At the PBEsol at r2SCAN's lattice level, Ga_Al-H_i in θ-Al2O3 (C2/m, no. 12) (charge -1, C1 symmetry, local vibrational mode: the 3rd highest of 3, a bend or wag of H across its bonds to Al and Al) shows a harmonic vibrational frequency of 1166 cm⁻¹.
At the r2SCAN+rVV10 level, the band of the O-H stretch of OH bonded to Hf (one mode per cell) at the reacting site before the step O-H* + TaCl5 → O-TaCl4* + HCl on hydroxyl-terminated monoclinic HfO2(-111) with 2.3 terminal and 2.3 bridged OH per nm² (cell covering 1.3 square nanometres) (remark: such values missed their lab check in r2SCAN+rVV10) shows a harmonic frequency of 3809 cm⁻¹, a fundamental frequency in the Morse oscillator model of 3623 cm⁻¹ and a harmonic band position after H → D exchange of 2772 cm⁻¹.
At the DFT (r2SCAN) level, O_As-Si_As in zinc-blende GaAs (F-43m, no. 216) (charge 0, Cs symmetry, local vibrational mode: the 6th highest of 6) (remark: may lie within the host's longitudinal optical band) shows a harmonic vibrational frequency of 289 cm⁻¹.
According to DFT-PBEsol, the band of the bend of OH bonded to Si (mixed with the motion of the slab's own bonds; Si-O stretch of OH bonded to Si; the 2nd highest in wavenumber of 3 such; one mode per cell) at the reacting site before the step O-H* + SiMe3(NEt2) → O-SiMe2(NEt2)* + CH4 on a-SiO2 surface at a coverage of 4.1 OH/nm² (cell covering 1.5 square nanometres) (remark: such values missed their lab check in r2SCAN+rVV10; one small patch, and a learned potential made the glass; less sure, as it couples to atoms that were held) has a harmonic frequency of 853 cm⁻¹.